Within PBEsol, Ga3P2As in P3m1 (at the lattice parameters of Al3P2As) is found to have a mean distance to the nearest neighbour of 2.379 Å and a mean distance from the Ga site to its 4 nearest neighbours of 2.398 Å. Within PBEsol, Ba2IrPtO6 in Fm-3m (remark: not the ground state) is found to have an elastic constant C44 of 61.38 GPa, a largest spin moment on one atom of 0.928 μB, a Poisson's ratio (Hill average) of 0.380, a longitudinal speed of sound in a polycrystal of 4.627 km/s, a transverse speed of sound in a polycrystal of 2.036 km/s and an elastic Debye temperature of 289.0 K. Al2B3As3Sb2 in Imm2 (at 16 GPa) was studied in PBEsol, where its density of states within about 0.2 eV of the Fermi level equals 0.230 states/eV per atom. Within r2SCAN, KS in P63/mmc is found to have a volume of 30.1 Å³ per atom. Within PBEsol0, BaMgO2 in P3121 is found to have a volume of 16.5 Å³ per atom. Within BEEF-vdW, KAgTe in P-62m is found to have a volume of 30.5 Å³ per atom. Within MEAM (force field), PdAl in P213 (under biaxial strain of -1% in the (001) plane) is found to have an energy relative to the unstrained cell of 1.891 meV/atom and a mean in-plane stress, positive in tension of -2.272 GPa. Within PET-OMAD-S (machine-learned potential), Y3Zn2CdIn6 in C2/m is found to have a lowest optical phonon at the zone centre (negative if imaginary) of 27.81 cm⁻¹. AuInSb2 in P4/mmm was studied in r2SCAN, where its density of states within about 0.2 eV of the Fermi level equals 0.433 states/eV per atom. TaNbCo3Cu in R3m was studied in r2SCAN, where its lowest optical phonon at the zone centre (negative if imaginary) equals -79.68 cm⁻¹. CH5NO2 in Pc (at p = 1 GPa) was studied in rVV10, where its lowest optical phonon at the zone centre (negative if imaginary) equals 56.92 cm⁻¹. ZrPdSn in P63/mmc was studied in HSE06 (remark: doubtful: it includes the strain energy of another functional's geometry), where its energy relative to the F-43m structure equals 144.3 meV/atom. Within SevenNet-l3i5 (machine-learned potential), SrHfPd2 in P4/mmm is found to have a bulk modulus of 78 GPa. In4AlP5 in I-4m2 was studied in r2SCAN, where its mean electron mass equals 0.11 electron masses. CdZn4SSe4 in R3m was studied in Stillinger-Weber (force field), where its elastic constant C44 equals 28.86 GPa, its Poisson's ratio (Hill average) equals 0.300, its longitudinal speed of sound in a polycrystal equals 4.557 km/s, its transverse speed of sound in a polycrystal equals 2.434 km/s and its elastic Debye temperature equals 284.1 K. TiNbSi2 in Immm was studied in PBEsol, where its volume equals 14.9 Å³ per atom.